First-principles data

crystal; symmetry; system; functional; remark; substitution energy E_sub [eV]
L10 AuCu; P4/mmm, #123; germanium atom occupying a gold lattice site, on 1 of 16 sublattice sites; MACE-MPA-0 (machine-learned potential); -; 0.32
EuFe4P12; Im-3; Cr substituting for Fe, 1 in 8; OFR2; doubtful: it includes the strain energy of another functional's geometry; 0.87
CoFeHfSi2; I-4m2, #119; manganese atom occupying a cobalt lattice site, on 1 of 5 sublattice sites; PBEsol; -; 0.75
orthorhombic perovskite KNbO3; -; tin atom occupying a niobium lattice site, on 1 of 8 sublattice sites; PBEsol; -; 5.69
Mo3TaW5; P-1, #2; niobium atom occupying a tantalum lattice site, on 1 of 4 sublattice sites; HSE06; doubtful: it includes the strain energy of another functional's geometry; 0.15
Br2IZr; Amm2, #38; tellurium atom occupying a bromine lattice site (site 1 of 3), on 1 of 16 sublattice sites; r2SCAN+D3(BJ); -; 1.18
Hf2Ti2S5Se3; P3m1; V substituting for Hf (site 1 of 2), 1 in 8; SevenNet-l3i5+D3(BJ) (machine-learned potential); -; 2.26
LiNbO2; P63/mmc, #194; platinum atom occupying a niobium lattice site, on 1 of 8 sublattice sites; r²SCAN; -; 6.70
A-La2O3; -; sulfur atom occupying an oxygen lattice site (6-fold site), on 1 of 18 sublattice sites; r2SCAN+D3(BJ); -; 1.86
CdPbSe4Sn2; P2/m, #10; chlorine atom occupying a selenium lattice site (next to 1 Cd, 2 Pb and 3 Sn), on 1 of 16 sublattice sites; r²SCAN; doubtful: the cells may differ in a second way, such as a distortion that only some of them made, so their differences needn't come from the stated change; -0.28
hexagonal diamond Si; -; substitutional tungsten atom, on 1 of 36 sublattice sites; PET-OMat-S (machine-learned potential); -; 3.83
CoPt4Ni3Si8; Pm; Au substituting for Pt (site 1 of 4), 1 in 8; optB88-vdW; doubtful: it includes the strain energy of another functional's geometry; 1.72